[DD-PBE0 on HSE06 geometries] alpha-quartz O2Si, complex formed by a P substitutional on Si and an O monovacancy, charge 0, spin 1/2, about C1 symmetry, nucleus: O with 2 Si at 1.61 to 1.64 Å, 1.64 Å from the atom with the most spin, the higher in isotropic coupling's size of 2 such: ¹⁷O isotropic hyperfine coupling constant = -50.1 MHz, A_dip(¹⁷O) (A∥ = A_iso + 2A_dip) = -12.7 MHz, ¹⁷O CQ = -4.71 MHz, Voronoi atomic spin population ρ = 0.075 electrons